DFT results

Fe2Ir4Pt3 [C2/m]
functional: HSE06
remark: not the ground state
density of states within about 0.2 eV of the Fermi level: 0.554 states/eV per atom
spin polarisation near the Fermi level: -9.12 %
largest spin moment on one atom: 3.609 μB